Within HSE06 hybrid DFT, the vacancy–boron complex (VGa–BGa) in wurtzite GaN (charge 0, spin 3/2, about C1 symmetry, nucleus: N with 1 B at 1.60 Å and 2 Ga at 1.99 to 2.00 Å, with the most spin) is found to have an isotropic ¹⁴N hfcc of 12.0 MHz, a ¹⁴N anisotropic hyperfine constant b (A∥ = a + 2b) of 12.9 MHz, an e²Qq/h (¹⁴N) of 3.68 MHz, an EFG asymmetry parameter η of 0.33, a net spin within the atom's Voronoi cell of 0.834 electrons and an integrated s spin density inside the atomic PAW sphere of 0.023 electrons.
Within r²SCAN on HSE06 geometries, the hydrogen–vacancy complex (H_i–V_N) in β-Si3N4 [P63/m, #176] (charge -1, spin 1/2, on the N site with 3 Si at a mean 1.74 Å, about C1 symmetry, nucleus: N with 3 Si at 1.71 to 1.77 Å, 3.91 Å from the atom with the most spin) (remark: this charge is never the stable one; in a test radical the isotropic part was over 25% off the all-electron value) is found to have an isotropic ¹⁴N hfcc of 26.4 MHz and a ¹⁴N anisotropic hyperfine constant b (A∥ = a + 2b) of 1.94 MHz.
C on N's site next to interstitial H in wurtzite AlN [P63mc] (charge +1, spin 1/2, about Cs symmetry, nucleus: N with 4 Al at 1.87 to 1.90 Å, 3.03 Å from the atom with the most spin, mean of 2 alike) was studied in PBEsol on HSE06 geometries, where its isotropic ¹⁴N hfcc equals 2.41 MHz, its ¹⁴N anisotropic hyperfine constant b (A∥ = a + 2b) equals 3.09 MHz, its e²Qq/h (¹⁴N) equals 0.27 MHz and its net spin within the atom's Voronoi cell equals 0.059 electrons.
Within HSE06 hybrid DFT, N on O's site next to interstitial H in monoclinic ZrO2 [P21/c] (charge +1, spin 1/2, on the O site with 3 Zr at a mean 2.09 Å, about C1 symmetry, nucleus: N with 1 H at 1.03 Å and 3 Zr at 2.21 to 2.37 Å, part of the defect and with the most spin) (remark: this charge is never the stable one) is found to have an isotropic ¹⁴N hfcc of 24.0 MHz, a ¹⁴N anisotropic hyperfine constant b (A∥ = a + 2b) of 38.1 MHz, an e²Qq/h (¹⁴N) of 4.83 MHz, an EFG asymmetry parameter η of 0.79, a net spin within the atom's Voronoi cell of 0.748 electrons and an integrated s spin density inside the atomic PAW sphere of 0.019 electrons.
Within DD-PBE0 on HSE06 geometries, a nitrogen–boron divacancy (VN–VB) in c-BN (charge -1, spin 1/2, about Cs symmetry, nucleus: N with 4 B at 1.56 to 1.59 Å, 2.44 Å from the atom with the most spin) is found to have an isotropic ¹⁴N hfcc of 7.06 MHz, a ¹⁴N anisotropic hyperfine constant b (A∥ = a + 2b) of 2.31 MHz, an e²Qq/h (¹⁴N) of 0.08 MHz and a net spin within the atom's Voronoi cell of 0.036 electrons.
The hydrogen–nitrogen complex (H_i–N_O) in sinoite (Si2N2O) (charge +1, spin 1/2, about Cs symmetry, nucleus: N with 3 Si at 1.70 to 1.74 Å, 2.7 Å from the atom with the most spin, mean of 2 alike) was studied in r²SCAN on HSE06 geometries (remark: in a test radical the isotropic part was over 25% off the all-electron value), where its isotropic ¹⁴N hfcc equals 10.7 MHz and its ¹⁴N anisotropic hyperfine constant b (A∥ = a + 2b) equals 7.40 MHz.
N on O's site next to a vacancy of Zn in wurtzite ZnO [P63mc] (charge 0, spin 1/2, about C1 symmetry, nucleus: N with 1 O at 1.37 Å and 2 Zn at 1.99 Å, part of the defect and with the most spin) was studied in PBEsol on HSE06 geometries (remark: this charge is never the stable one), where its isotropic ¹⁴N hfcc equals 27.9 MHz, its ¹⁴N anisotropic hyperfine constant b (A∥ = a + 2b) equals 31.7 MHz, its e²Qq/h (¹⁴N) equals -4.96 MHz and its net spin within the atom's Voronoi cell equals 0.633 electrons.